DFT results

formula & symmetry & theory & remark & result \\
\hline
Zr$_2$Ir$_2$Cd(112) & Immm, no. 71 & r²SCAN & - & surface energy per unit area 1.48 J/m² \\
ScGa15N16 & P3m1 & r2SCANh & - & formation energy -0.73 eV atom⁻¹ \\
Ga15SbN16 & P3m1 & HSE06 with spin-orbit coupling & - & HSE06 band gap reduction due to spin-orbit coupling 0.00 eV \\
HfSi$_{31}$(211) & I-43m, no. 217 & r²SCAN & may be polar & surface energy per unit area 1.45 J/m² \\
Ga27BiAs26 & F-43m & r²SCAN & - & V/N 23.0 A^3/atom \\
TiSi$_{31}$(211) & I-43m, no. 217 & r²SCAN & - & surface energy per unit area 1.45 J/m² \\
CaRhSn$_2$(010) & Cmcm, no. 63 & r2SCAN+rVV10 & - & surface energy per unit area 0.88 J/m² \\
Y3Os8B6 & Fmmm & r2SCAN+rVV10 & - & volumetric mass density 13.45 g/cm³; energy relative to competing phases 50 meV/atom; cohesive energy of the solid 7.44 eV atom⁻¹; Fermi-level density of states 0.61 per eV per atom \\
Ga$_{27}$GeAs$_{26}$ & F-43m, no. 216 & r²SCAN & - & V/N 22.8 A^3/atom \\
ZrIn$_3$(112) & I4/mmm, no. 139 & r2SCAN+rVV10 & - & surface energy per unit area 1.24 J/m² \\
Tl3BO3 & P63/m & r²SCAN & - & volumetric mass density 7.94 g/cm³; energy relative to competing phases -44 meV/atom; cohesive energy of the solid 4.45 eV atom⁻¹ \\
Si$_{31}$Bi & I-43m, no. 217 & r²SCAN & - & shear modulus 52 GPa; E-modulus 131 GPa \\